r²SCAN+rVV10 predicts that the etch step *RuO2 + *F → RuO2F(g) (the Ru is an adatom, and takes F from the terrace) on Ru(0001) + 1.0 F nm⁻² (terrace) (1.01 nm^2 surface supercell) (remark: a structure isn't fully relaxed) has a Ru-F distance at the transition state (a bond that the reaction forms) of 2.00 Å, a Ru-F distance at the transition state (a bond that the reaction breaks, shortest of 3) of 3.33 Å, a Ru-F distance at the transition state (a bond that the reaction breaks, longest of 3) of 5.48 Å and a lower bound on the transition state's imaginary frequency of 163 cm-1.